{"compound": "N(CH3)2 transfer from adsorbed Ti(N(CH3)2)Cl2 to the Al-terminated Al3Ti(110) surface to leave adsorbed TiCl2", "method": "rev-vdW-DF2", "remark": "this method missed its lab check", "activation energy from the adsorbed reactant [eV]": 0.92}
{"compound": "isolated neutral P–Tl diatomic system", "system": "lowest electronic state found, relative to the separate atoms", "method": "scalar-relativistic r2SCAN", "remark": "not checked against measurements", "two-body interaction energy at 0.25 Å separation [eV]": 11220.1, "two-body interaction energy at 0.3 Å separation [eV]": 7201.1, "two-body interaction energy at 0.35 Å separation [eV]": 4861.2, "two-body interaction energy at 0.4 Å separation [eV]": 3390.9, "two-body interaction energy at 0.45 Å separation [eV]": 2415.0, "two-body interaction energy at 0.5 Å separation [eV]": 1757.0}
{"compound": "bare Ru(0001) surface", "system": "O atom (in MoO2; bonded to Mo) of the adsorbed product of the step MoO2Cl* → MoO2* + Cl* (earlier: MoO2Cl2 dissociates at its bond to Cl), coverage 0.99 per nm²", "method": "PBEsol ΔSCF on r2SCAN+rVV10 geometries", "remark": "not checked against measurements; the product may have lower forms", "O 1s binding energy plus the adsorbate-free surface's work function minus the 1s binding energy of O bonded to Mo in gaseous MoO2Cl2 [eV]": -4.18}
{"compound": "isolated neutral Se–Rh diatomic system", "system": "lowest electronic state found, head-on collision, by centre-of-mass energy", "method": "scalar-relativistic ωB97M-V", "remark": "not checked against measurements", "minimum approach distance at an energy of 1000 eV [Å]": 0.636, "minimum approach distance at an energy of 3000 eV [Å]": 0.4592}
{"compound": "x = 1.75 composition of a-SiOₓ modeled by Si40O70", "system": "reaction Si-O + H2O → Si-OH + H-O of one molecule with one Si-O bond, at one 1.64 Å bond picked for a low transition state and for a low product, with the attacked Si bonded to 3 O and 1 Si, and the leaving O to 2 Si at an angle of 139° to the bond, in the product", "method": "r2SCAN+rVV10", "remark": "the glass is a bond-switching model", "Bader effective charge of the Si being attacked [e]": 2.58, "net Bader charge on the departing O [e]": -1.48, "Bader charge of the molecule-derived O [e]": -1.49, "QTAIM charge of the transferred H atom [e]": 0.67}
{"compound": "an isolated pair of neutral B and Sr atoms", "system": "lowest electronic state found, positive if the Sr end is positive", "method": "scalar-relativistic r2SCAN", "dipole moment at a separation of 1.5 Å [D]": 7.03, "dipole moment at a separation of 1.6 Å [D]": 7.23, "dipole moment at a separation of 1.8 Å [D]": 3.20, "dipole moment at a separation of 2 Å [D]": 3.90, "dipole moment at a separation of 2.2 Å [D]": 4.72}
{"compound": "Li_i in a-SiCN:H ([H] = 39 at.%)", "system": "charge 0, mean over cells' lowest sites", "method": "HSE06 on r2SCAN geometries", "remark": "not checked against measurements; the glass is a bond-switching model; charge or spin leaves the guest in some cells; the glass settled further in some cells", "solution energy relative to an isolated Li atom [eV]": -1.18}
{"compound": "electron-induced dipolar dissociation of gaseous AsH(OH) into H⁻ and As(OH)⁺", "method": "ωB97M-V//ωB97X-D3(BJ)", "remark": "not checked against measurements", "thermochemical threshold at 0 K [eV]": 10.37}